Calculated properties

According to TASK, D022 titanium trialuminide (D0_22 structure) (remark: not checked against measurements) has a product of bulk resistivity and electron mean free path for current along a, with constant mean free path of 14.0 ×10⁻¹⁶ Ω m², a ρ₀λ product along c (constant mean free path approximation) of 14.9 ×10⁻¹⁶ Ω m² and a direction-averaged ρ₀λ product (constant mean free path approximation) of 14.3 ×10⁻¹⁶ Ω m².